Task: estimate the DD-PBE0 result for Li2PtF6 (space group P42/mnm).
Answer: calculated largest eigenvalue gap in the neighborhood of the Fermi level 7.361 eV and calculated E<sub>gap</sub> (HOMO-LUMO) 7.361 eV